With r2SCAN+rVV10, we obtain for the reaction MoOCl3* + H2 → MoHCl3(OH)* on SiOCH-like methylated a-SiO2 (2.8 Si-CH3/nm², 1.4 OH/nm²) after MoOCl4 has reacted with surface O-H to give surface O-MoOCl3 and release HCl (1.45 nm² cell) (remark: one patch of a glass that a learned potential made; the reference surface relaxed to a lower form; the slab may have a lower form) a H-O distance at the transition state (a bond that the reaction forms) of 1.17 Å, a Mo-H distance at the transition state (a bond that the reaction forms) of 1.84 Å, a H-H distance at the transition state (a bond that the reaction breaks) of 1.18 Å and a lower bound on the transition state's imaginary frequency of 1422 cm-1.